Computed values

RuTaAs (F-43m, no. 216), electrons by HSE06 with spin–orbit coupling → thermopower at 600 K for a doping level of 1e+18 cm⁻³ -565 μV K⁻¹, thermopower at 600 K for a doping level of 1e+19 cm⁻³ -368 μV K⁻¹, thermopower at 600 K for a doping level of 1e+20 cm⁻³ -188 μV K⁻¹, thermopower at 600 K for a doping level of 1e+21 cm⁻³ -93 μV K⁻¹
Ag3CsSe2 (C2/m, no. 12), electrons by HSE06 with spin–orbit coupling → thermopower at 600 K for a doping level of 1e+18 cm⁻³ -396 μV K⁻¹, thermopower at 600 K for a doping level of 1e+19 cm⁻³ -208 μV K⁻¹, thermopower at 600 K for a doping level of 1e+20 cm⁻³ -72 μV K⁻¹
Ca2GeS3 (Immm, no. 71), holes by r2SCAN with spin–orbit coupling → thermopower at 600 K for a doping level of 1e+18 cm⁻³ 694 μV K⁻¹, thermopower at 600 K for a doping level of 1e+19 cm⁻³ 496 μV K⁻¹, thermopower at 600 K for a doping level of 1e+20 cm⁻³ 298 μV K⁻¹, thermopower at 600 K for a doping level of 1e+21 cm⁻³ 104 μV K⁻¹
Al2BaSe4 (Cccm, no. 66), holes by HSE06 with spin–orbit coupling → thermopower at 600 K for a doping level of 1e+18 cm⁻³ 661 μV K⁻¹, thermopower at 600 K for a doping level of 1e+19 cm⁻³ 464 μV K⁻¹, thermopower at 600 K for a doping level of 1e+20 cm⁻³ 272 μV K⁻¹, thermopower at 600 K for a doping level of 1e+21 cm⁻³ 104 μV K⁻¹
ordered Mg0.25Hg0.75S (P-43m, no. 215), holes by r2SCAN with spin–orbit coupling (remark: The undoped crystal's own electrons and holes change the coefficient by 10 μV/K or more up to 10¹⁹ per cm³ at 900 K, and the second set's often at heavier doping and lower temperature too. Those values hang on the gap, and on giving electrons and holes the same relaxation time. r2SCAN usually makes a gap too narrow. HSE06 gives these bands a gap of 1.36 eV) → thermopower at 600 K for a doping level of 1e+18 cm⁻³ 706 μV K⁻¹, thermopower at 600 K for a doping level of 1e+19 cm⁻³ 511 μV K⁻¹, thermopower at 600 K for a doping level of 1e+20 cm⁻³ 315 μV K⁻¹, thermopower at 600 K for a doping level of 1e+21 cm⁻³ 135 μV K⁻¹
Ag3AsS4 (P-43n), electrons by HSE06 with spin–orbit coupling → thermopower at 600 K for a doping level of 1e+18 cm⁻³ -398 μV K⁻¹, thermopower at 600 K for a doping level of 1e+19 cm⁻³ -208 μV K⁻¹, thermopower at 600 K for a doping level of 1e+20 cm⁻³ -76 μV K⁻¹
CaRh2O4 (Fd-3m), holes by HSE06 with spin–orbit coupling → thermopower at 600 K for a doping level of 1e+18 cm⁻³ 799 μV K⁻¹, thermopower at 600 K for a doping level of 1e+19 cm⁻³ 600 μV K⁻¹, thermopower at 600 K for a doping level of 1e+20 cm⁻³ 402 μV K⁻¹, thermopower at 600 K for a doping level of 1e+21 cm⁻³ 206 μV K⁻¹
ZnHfO3 (R-3c), holes by HSE06 with spin–orbit coupling → thermopower at 600 K for a doping level of 1e+18 cm⁻³ 749 μV K⁻¹, thermopower at 600 K for a doping level of 1e+19 cm⁻³ 551 μV K⁻¹, thermopower at 600 K for a doping level of 1e+20 cm⁻³ 355 μV K⁻¹, thermopower at 600 K for a doping level of 1e+21 cm⁻³ 180 μV K⁻¹
Rb2SeCl6 (Fm-3m, no. 225), electrons by HSE06 with spin–orbit coupling → thermopower at 600 K for a doping level of 1e+18 cm⁻³ -622 μV K⁻¹, thermopower at 600 K for a doping level of 1e+19 cm⁻³ -424 μV K⁻¹, thermopower at 600 K for a doping level of 1e+20 cm⁻³ -232 μV K⁻¹, thermopower at 600 K for a doping level of 1e+21 cm⁻³ -75 μV K⁻¹
Sr3La4O9 (Cc), electrons by HSE06 with spin–orbit coupling → thermopower at 600 K for a doping level of 1e+18 cm⁻³ -669 μV K⁻¹, thermopower at 600 K for a doping level of 1e+19 cm⁻³ -471 μV K⁻¹, thermopower at 600 K for a doping level of 1e+20 cm⁻³ -276 μV K⁻¹, thermopower at 600 K for a doping level of 1e+21 cm⁻³ -106 μV K⁻¹
dinitrogen tetraoxide (P-1, no. 2), electrons by r2SCAN with spin–orbit coupling → thermopower at 600 K for a doping level of 1e+18 cm⁻³ -770 μV K⁻¹, thermopower at 600 K for a doping level of 1e+19 cm⁻³ -571 μV K⁻¹, thermopower at 600 K for a doping level of 1e+20 cm⁻³ -374 μV K⁻¹, thermopower at 600 K for a doping level of 1e+21 cm⁻³ -181 μV K⁻¹
strontium sulfoapatite (Sr10P6O24S), holes by HSE06 with spin–orbit coupling (remark: The holes are so heavy that they may hop rather than move in bands, which the calculation assumes) → thermopower at 600 K for a doping level of 1e+18 cm⁻³ 749 μV K⁻¹, thermopower at 600 K for a doping level of 1e+19 cm⁻³ 550 μV K⁻¹, thermopower at 600 K for a doping level of 1e+20 cm⁻³ 351 μV K⁻¹, thermopower at 600 K for a doping level of 1e+21 cm⁻³ 142 μV K⁻¹
AgSrSF (P4/nmm, no. 129), holes by r2SCAN with spin–orbit coupling → thermopower at 600 K for a doping level of 1e+18 cm⁻³ 713 μV K⁻¹, thermopower at 600 K for a doping level of 1e+19 cm⁻³ 515 μV K⁻¹, thermopower at 600 K for a doping level of 1e+20 cm⁻³ 317 μV K⁻¹, thermopower at 600 K for a doping level of 1e+21 cm⁻³ 122 μV K⁻¹
Ag2La2O2SeS (P4mm, no. 99), electrons by r2SCAN with spin–orbit coupling → thermopower at 600 K for a doping level of 1e+18 cm⁻³ -451 μV K⁻¹, thermopower at 600 K for a doping level of 1e+19 cm⁻³ -258 μV K⁻¹, thermopower at 600 K for a doping level of 1e+20 cm⁻³ -99 μV K⁻¹
OsSbTe (P21/c, no. 14), electrons by r2SCAN with spin–orbit coupling (remark: The undoped crystal's own electrons and holes change the coefficient by 10 μV/K or more up to 10¹⁹ per cm³ at 900 K, and the second set's often at heavier doping and lower temperature too. Those values hang on the gap, and on giving electrons and holes the same relaxation time. r2SCAN usually makes a gap too narrow. HSE06 gives these bands a gap of 1.34 eV) → thermopower at 600 K for a doping level of 1e+18 cm⁻³ -648 μV K⁻¹, thermopower at 600 K for a doping level of 1e+19 cm⁻³ -453 μV K⁻¹, thermopower at 600 K for a doping level of 1e+20 cm⁻³ -265 μV K⁻¹, thermopower at 600 K for a doping level of 1e+21 cm⁻³ -132 μV K⁻¹
silicon monotelluride (Cmc21, no. 36), holes by HSE06 with spin–orbit coupling → thermopower at 600 K for a doping level of 1e+18 cm⁻³ 675 μV K⁻¹, thermopower at 600 K for a doping level of 1e+19 cm⁻³ 478 μV K⁻¹, thermopower at 600 K for a doping level of 1e+20 cm⁻³ 287 μV K⁻¹, thermopower at 600 K for a doping level of 1e+21 cm⁻³ 120 μV K⁻¹